Simulation summary

Within LDA on r2SCAN+rVV10 geometries, a short-circuited Rh(111)/Hf0.5Zr0.5O2(111)/Rh(111) capacitor with the film in the ferroelectric Pca2_1 phase (6 cation planes thick, ordered alloy, fcc Rh strained to fit the film, abrupt single-domain model, polarization counted from cubic fluorite, with 1/2 N added for each outermost cation at its top interface, polarized away from the top interface) (remark: not checked against measurements; includes any change in the interface's reconstruction) is found to have an energy change from the stoichiometric interface (relative to N2 at 0 K, uncorrected) of -0.28 eV per N added.